DFT results

When Sr3VPO8 (space group R3m) (pressurized to 10 GPa) is calculated with SOGGA, the mean atomic volume is 12.1 Å³ per atom.
We ran GGA-PBEsol on Na4Se3S (space group P3m1) (remark: doubtful) and found that its low-frequency dielectric constant is 9.5.